r²SCAN+rVV10 predicts that a free-standing HfO2 slab (parent phase: monoclinic P21/c, orientation: (-111), cation layers: 6) (bare, doped with 2 N for O and 1 O vacancy per 44 Å² cell, dopants in the second cation layer) (remark: this method missed its lab check; includes a move of the O vacancy to the surface) has a segregation energy from the film's middle (negative if favorable) of -0.488 eV per N.

r²SCAN on r²SCAN+rVV10 geometries predicts that a vacuum-separated Hf0.5Zr0.5O2 (111) slab containing 6 cation planes and constructed from the non-centrosymmetric orthorhombic structure (space group Pca2_1) (polar axis c, Hf and Zr in alternate planes, with 1 × (OH⁻ added on the positive face and H⁺ added on the negative face), doped with 2 N for O and 1 O vacancy per 45 Å² cell, dopants in the outermost cation layer at the polarization's positive face) (remark: the same calculation in r2SCAN+rVV10 missed its lab check; includes a lasting rearrangement of the host) has a segregation energy from the film's middle (negative if favorable) of -1.024 eV per N.